α-cristobalite SiO2(101) with 4.9 single silanols per nm², band of the Si-O stretch of OH bonded to Si (mixed with the motion of the slab's own bonds; 2 modes per cell) at the reacting site before the step O-HfI3* + H → O-HfI2* + HI (earlier: HfI4 binds at O-H and loses I as HI), 1.6 nm² cell by rev-vdW-DF2 (remark: such values missed their lab check in r2SCAN+rVV10) => intensity-weighted average harmonic wavenumber 925 cm-1